PtRhWV (space group Pmmm, no. 47)
functional: HSE12
minimum optical phonon frequency ω_min at the Γ point (imaginary modes negative): 117.1 cm-1